{"compound": "rubidium tungsten oxide Rb4WO5", "space_group": "I4", "method": "r2SCANh", "formation energy from the elements [eV per atom]": -2.0}
{"compound": "strontium zirconium rhenium oxide Sr2ZrReO6", "space_group": "P21/c", "method": "r²SCAN", "mean atomic volume [Å^3/atom]": 13}
{"compound": "orthorhombic PdSe2", "space_group": "Pbca", "method": "optB88-vdW", "exfoliation energy [meV/Å²]": 28.0}
{"compound": "rubidium gallium ruthenium oxide RbGaRu2O6", "space_group": "P21/m", "system": "non-spin-polarized", "method": "r2SCAN+rVV10", "formation energy from the elements [eV per atom]": -1.4}